Calculated properties

According to r2SCAN meta-GGA, InTi$_2$C MAX phase has a net spin moment of 0.00 μB per atom.

At the r2SCAN meta-GGA level, tetragonal RuLaGeSi$_2$ (space group I4mm, No. 107) shows a net spin moment of 0.00 μB per atom.

At the r2SCAN meta-GGA level, monoclinic LaPbO$_2$Cl (space group C2/m, No. 12) shows a net spin moment of 0.00 μB per atom.

At the r²SCAN+rVV10 level, cubic Cs$_2$SiH$_6$ (space group Fm$\bar{3}$m, No. 225) shows a net spin moment of 0.00 μB per atom.

According to DFT-LDA, tetragonal Co$_2$SrP$_2$ (space group I4/mmm, No. 139) has a net spin moment of 0.00 μB per atom.

At the r²SCAN+rVV10 level, HgIn2Se2 (space group P-6m2) shows a net spin moment of 0.00 μB per atom.

At the GGA-PBEsol level, Rb4Tl5Bi3F18 (space group P3) shows a net spin moment of 0.00 μB per atom.

According to r2SCAN meta-GGA, cubic SnCuHf (space group F$\bar{4}$3m, No. 216) has a net spin moment of 0.00 μB per atom.

According to r2SCAN meta-GGA, tetragonal Zn$_2$Ir (space group P4/mmm, No. 123) has a net spin moment of 0.00 μB per atom.

According to r2SCAN meta-GGA, hexagonal AlGaSr (space group P$\bar{6}$m2, No. 187) has a net spin moment of 0.00 μB per atom.

According to HSE06+D3, AgScP2Se6 (space group P-31c) has a net spin moment of 0.00 μB per atom.

At the GGA-PBEsol level, hexagonal AcKO$_2$ (space group P6$_3$/mmc, No. 194) shows a net spin moment of 0.00 μB per atom.